Compound  Case  Theory  Remark  Br-Hf ICOHP (avg.), added Br attached to 1 Hf [eV]  Mean Br-Hf bond order (ICOBI) for added Br bonded to 1 Hf
Br-substituted m-HfO2(-111), initially bare, with 6.9 O per nm² removed and 2 Br added for each  1.31 nm^2 surface supercell  r2SCAN+rVV10  a rebuilt layer, which a real surface needn't reach; from a provisional projection  -5.28  1.08